First-principles data

formula	case	theory	remark	result
reaction SnH2(CF3)(g) → SnH(CF3)(g) + H(g)	-	CCSD(T)//ωB97X-D3(BJ)	not checked against measurements	bond dissociation energy at 0 K 1.86 eV
graphite(0001)	one impact of a neutral 14 eV Ar atom, incident at 60° from the normal, on a line that passes 1.80 Å from C at the top and 0.95 Å from C at the top, slab at 0 K, depths below the host's highest atom, negative above it	r2SCAN molecular dynamics	one trajectory, not a mean	kinetic energy of the slab (at 49.2 fs) 1.07 eV; kinetic energy of the slab (at 51.1 fs) 1.25 eV; kinetic energy of the slab (at 70.2 fs) 1.83 eV; kinetic energy of the slab (at 89.4 fs) 2.07 eV; kinetic energy of the slab (at 108.4 fs) 1.68 eV; kinetic energy of the slab (at 127.5 fs) 1.79 eV
amorphous Si2N2O	reaction Si-N + NH3 → Si-NH2 + H-N of one molecule with one Si-N bond, at one 1.87 Å bond picked for a low product, with the attacked Si bonded to 1 O and 3 N, and the leaving N to 3 Si at angles of 89° and 153° to the bond	transition-state theory on r2SCAN+rVV10	not checked against measurements; a learned potential made the glass; the highest of 2 saddles; no tunnelling or back reaction	log10 of the prefactor in s⁻¹ (including the zero-point term, 900 °C) 13.0
SiH2N(CH3)2 on Ni-terminated δ-Ni2Si(100), indexed with b < a < c	-	rev-vdW-DF2	-	shortest bond from adsorbate Si to surface Ni 2.22 Å; shortest bond from adsorbate H to surface Ni 1.60 Å; C-N bond length within the adsorbate 1.46 Å; N-Si bond length within the adsorbate 1.71 Å; Si-H bond length within the adsorbate 1.69 Å